| compound | symmetry | system | theory | remark | result |
|---|---|---|---|---|---|
| silanol-terminated SiO$_{2}$(101) in the α-cristobalite structure, α$_{OH}$ = 4.9 OH/nm² (single silanols only) | - | reaction O-SiMe2(NMe2)* + HCOOH → O-SiMe2(O2CH)* + HNMe2 (co-reactant's ligand exchange; following O-H* + SiMe2(NMe2)2 → O-SiMe2(NMe2)* + HNMe2; the grafted Si is bonded to one O of the surface), 1.63 nm² supercell | ωB97M-V//r2SCAN+rVV10 | not checked against measurements | adsorption energy before reaction (negative if bound) -0.28 eV; reaction energy (from the separated reactants to the separated products) -0.49 eV; reaction energy (from the separated reactants to the adsorbed products, before desorption) -0.80 eV; desorption energy of the gaseous product 0.31 eV |
| amorphous In-Ga-O with In:Ga = 1:1 | - | O atom (bonded to 3 In and 1 Ga at 1.93 to 2.43 Å), defect-free, melt-quenched sample 2 | HSE06 on r2SCAN geometries | such values missed their lab check; a learned potential made the glass | quadrupole coupling C_Q of ¹⁷O -4.24 MHz |
| ZrO$_{2}$ (amorphous) | - | reaction Zr-O + H2 → Zr-H + H-O of one molecule with one Zr-O bond, breaking one 2.07 Å bond, chosen for its low saddle-point energy, between an attacked Zr with 6 O ligands and a leaving O linking 3 Zr at 126° and 129° to the bond | r2SCAN on r2SCAN+rVV10 geometries | the same calculation in r2SCAN+rVV10 missed its lab check on reaction energies; a learned potential made the glass; other bonds change too; the search is unsure in glasses with a metal; the attacked bond doesn't fully break | reaction energy (from the free gas and the empty glass, negative if favourable) 0.70 eV |
| Hf$_{2}$Si$_{2}$O$_{5}$N$_{2}$ (amorphous) | - | reaction Si-N + HF → Si-F + H-N of one molecule with one Si-N bond, single representative site, d(Si–N) = 1.7 Å, attacked Si coordination: 2 O + 2 N, leaving N coordination: 3 Si, ∠Si–N–Si = 122° and 123° to the breaking bond | r2SCAN on r2SCAN+rVV10 geometries | the same calculation in r2SCAN+rVV10 missed its lab check on reaction energies; a learned potential made the glass; the search is unsure in glasses with a metal; the attacked bond doesn't fully break | reaction energy (from the free gas and the empty glass, negative if favourable) -0.12 eV |
| Si(110) surface with Cl termination | - | reaction GeH4(g) + Cl* → GeH3* + HCl(g) (exchange with a surface group; the two bonds swap partners) at a surface Si atom, 1.25 nm² supercell | r2SCAN+rVV10 | includes the strain of a crowded layer | length of the new Ge-Si bond in the product 2.45 Å |
| gas-phase abstraction Rh(Me-amd)(CO)2 + H → Rh(CH3NC(CH3)NCH2)(CO)2 + H2 | - | Me-amd: N,N'-dimethylacetamidinate | transition-state theory with Eckart tunneling on PW6B95-D3(BJ)//ωB97X-D3(BJ) | not checked against measurements | log10 of the rate constant in cm³ molecule⁻¹ s⁻¹ (100 °C, high-pressure limit) -11.4; log10 of the rate constant in cm³ molecule⁻¹ s⁻¹ (200 °C, high-pressure limit) -11.3; log10 of the rate constant in cm³ molecule⁻¹ s⁻¹ (300 °C, high-pressure limit) -11.2; log10 of the rate constant in cm³ molecule⁻¹ s⁻¹ (400 °C, high-pressure limit) -11.1 |
| non-crystalline SiO$_{2}$ layer over a non-crystalline InGaZnO$_{4}$ underlayer | - | Si atom (bonded to 3 O at 1.62 to 1.63 Å and 1 Si at 2.50 Å; 1.3 Å from the defect's centre; 4.0 Å into the amorphous SiO2 from the interface) at an O vacancy (charge 0; 3.0 Å into the amorphous SiO2 from the interface) in a stack | PBEsol ΔSCF on HSE06 geometries | atoms' shifts narrowly missed their lab check; one small model of the interface; the frozen core made Si's shifts 12% too large in test molecules | core-level Si 2p binding-energy shift (relative to the same atom without the defect) -0.71 eV; initial-state part of the Si 2p shift (relative to the same atom without the defect) -0.18 eV; final-state (screening) part of the Si 2p shift (relative to the same atom without the defect) -0.53 eV |
| ferroelectric LiNbO3 | R3c | Si on O's site | DD-RSH-CAM | - | transition level above valence band (-1/-2) 5.85 eV; transition level below conduction band (-1/-2) 0.44 eV |
| cubic (zinc blende) Ga$_{0.75}$Sc$_{0.25}$N with compensating V$_{cation}$ and V_N at 4.17% and 4.17% of their respective sublattices | - | cell and ions relaxed to zero stress, single Ga$_{34}$Sc$_{12}$N$_{46}$ SQS cell | r2SCAN+rVV10 | not checked against measurements | energy relative to the wurtzite phase 85.5 meV per formula unit |
| excess fluorine atom in a-WN | - | in one cell, at the most stable site, with nearby atoms W 2.15, W 2.15, W 2.26, N 2.39, N 2.41, N 2.41 Å away, without zero-point energy | RPBE on rescaled r2SCAN geometries | not checked against measurements; a learned potential made the glass | solution energy at the most stable site (per atom, from F2 gas) -2.04 eV |
| polar orthorhombic (Pca21) Hf$_{0.5}$Zr$_{0.5}$O$_{2}$ with Ga on 12.5% of the cation sites and compensating vacancies on 3.12% of the O sites | - | zero external stress, one Hf$_{14}$Zr$_{14}$Ga$_{4}$O$_{62}$ SQS supercell, one domain, index 1 for the long axis and 3 for the polar axis, pointing along P relative to fluorite | hybrid DFT (HSE06) | not checked against measurements; the polar phase is strongly distorted | elastic constant C44 71 GPa; elastic constant C55 48 GPa; elastic constant C66 79 GPa |
| bare amorphous InGaZnO4 | - | C atom (in CH3; bonded to 3 H, and to Ga of the surface) of reacted GaMe3 (split into C2H6Ga (on O) and CH3 (on Ga)), coverage 0.86 per nm² | HSE06 ΔSCF on r2SCAN+rVV10 geometries | not checked against measurements; one small patch, and a learned potential made the glass; other products may be lower | core-level C 1s binding-energy shift (relative to C bonded to 3 H and Ga in gaseous GaMe3) -0.49 eV |
| Si$_{4}$O$_{5}$N$_{2}$ (amorphous) | - | one Kr atom, guest stationary in the most stable position of one cell, its centre 3.17 Å from the nearest atom of the empty glass, nearest guest–host pair Kr–O at 3.21 Å | r2SCAN+rVV10 | a learned potential made the glass | Bader charge of Kr 0.01 e; largest displacement of an atom of the glass 0.05 Å; strain energy of the glass 0.01 eV |
| Si$_{2}$H$_{6}$(ads) on CoSi$_{2}$(111) (Si-term., 6.3 CH$_{2}$CHCH$_{2}$/nm² preadsorbed) | - | supercell area of 1.12 nm² | r2SCAN+rVV10//rev-vdW-DF2 | the same calculation in rev-vdW-DF2 missed its lab check on clean surfaces; the surface itself rearranges; the search may have missed a lower arrangement of the layer | adsorption energy (negative if bound) -0.35 eV; change in adsorption energy from the clean surface (positive if weaker) -0.02 eV |
| HfO$_{2}$ in the polar orthorhombic phase (space group Pca2_1, No. 29) with uncompensated V_O on 4.69% of O sites | - | σ = 0, Hf$_{32}$O$_{61}$ simulation cell, monodomain, direction 1 = longest axis, direction 3 = +P defined from the fluorite structure | hybrid DFT (HSE06) | not checked against measurements | piezoelectric constant d33 -3.0 pm/V; piezoelectric constant d31 -2.8 pm/V; piezoelectric constant d32 -1.4 pm/V; piezoelectric constant d15 -2.4 pm/V; piezoelectric constant d24 5.8 pm/V; piezoelectric constant d33,f of a clamped film (along c) -4.22 pm/V |
| the gas-phase dissociative ionization e⁻ + SiF3(hfac) → SiF3⁺ + hfac + 2 e⁻ | - | hfac: hexafluoroacetylacetonato | r2SCAN-D4//ωB97X-D3(BJ) | not checked against measurements | thermochemical threshold energy at 0 K 13.67 eV |
| gas-phase ion-pair formation e⁻ + Ga(allyl)Me2 → Ga(allyl)Me⁺ + CH3⁻ + e⁻ | - | - | ωB97M-V//ωB97X-D3(BJ) | not checked against measurements | thermochemical threshold energy at 0 K 9.03 eV |
| In-Ga-Zn oxide (amorphous, 2:2:1 metal atomic ratio) | - | Ga atom (bonded to 4 O; 3.17 Å from the defect) at interstitial H (charge -1; as H on metal; nearest metals Ga at 1.7 Å, Zn at 1.8 Å, Zn at 2.7 Å, Ga at 3.0 Å and Ga at 3.1 Å) | DFT (r2SCAN) | such values missed their lab check; a learned potential made the glass; usually not the lowest form at this charge | quadrupole coupling C_Q of ⁷¹Ga -14.8 MHz; field-gradient asymmetry η 0.60 |
| bare tungsten(110) | - | Mo(CO)6 adsorbed on a full inhibitor layer of pyrrole (bound by pyrrole → C4H4N* + ½ H2; 4.7 per nm²), less one molecule per cell,, surface cell area 1.48 nm² | rev-vdW-DF2//r2SCAN+rVV10 | not checked against measurements | molecular adsorption energy (negative if bound) -0.74 eV |
| Sn solute at the Σ5(210)[001] STGB in bcc Mo | - | 0.89 nm² per solute atom | DFT (PBEsol) | only its sign in r2SCAN was checked against measurements | Rice-Wang change in the work of separation per solute atom (negative if embrittling) (solute left where the cleavage finds it) -1.45 eV |
| amorphous In-Ga-Zn oxide (In:Ga:Zn = 5:1:3) | - | O atom (bonded to 2 In and 2 Zn at 2.04 to 2.17 Å), defect-free, quenched sample 2 | DFT (r2SCAN) | such values missed their lab check; a learned potential made the glass | quadrupole coupling C_Q of ¹⁷O 2.52 MHz; field-gradient asymmetry η 0.53 |
| clean TiN(100) | - | reaction [C6H5N]H* + MoF6 → [C6H5N]MoF5* + HF at a full inhibitor layer of aniline (bound by aniline → C6H6N* + ½ H2; 4.5 per nm²), surface cell area 1.78 nm² | optB88-vdW//r2SCAN+rVV10 | not checked against measurements; from a constrained structure, not a true saddle; the top may be a constrained point on the way into the layer | transition-state energy (relative to the separated reactants) 0.59 eV |
| In-Ga-Zn oxide (amorphous, 4:2:3 metal atomic ratio) | - | O atom (bonded to 1 In, 1 Ga and 2 Zn at 1.86 to 2.24 Å), defect-free, melt-quenched sample 2 | DFT (r2SCAN) | such values missed their lab check; a learned potential made the glass | quadrupole coupling C_Q of ¹⁷O 3.60 MHz; field-gradient asymmetry η 0.63 |
| CoSi | P2$_{1}$3, No. 198 | $\mathrm{Cu_{Si}}$ defect | DFT (PBEsol) | not checked against measurements | formation energy relative to that of Cu's most stable site (extreme Co-rich limit, where a native defect costs no energy) 0.00 eV; formation energy relative to that of Cu's most stable site (extreme Si-rich limit, where a native defect costs no energy) 2.28 eV; formation energy relative to that of Cu's most stable site (chemical potentials midway between their two extremes) 0.25 eV |